First-principles data

Task: estimate the PBEsol result for Na3Li3TePo2 in Imm2 (+1.5% uniaxial strain along [001]).
Answer: strain energy E$_s$ 0.561 meV/atom and tension-positive uniaxial stress 0.417 GPa